{"formula": "ferroelectric orthorhombic hafnium dioxide", "case": "Si at the Hf position (Si_{Hf}), in its lowest form at each charge", "xc": "r2SCAN", "remark": "the supercell may bias an open shell's anisotropy; not checked against measurements", "change in formation energy per unit tensile biaxial strain in the (001) plane for charge state +1 with the Fermi level at the valence band maximum [meV/%]": 37, "linear coefficient of E_f(ε) for uniaxial stress in the [100] direction, ε > 0 in tension, charge state +1, εF at the VBM [meV/%]": -53}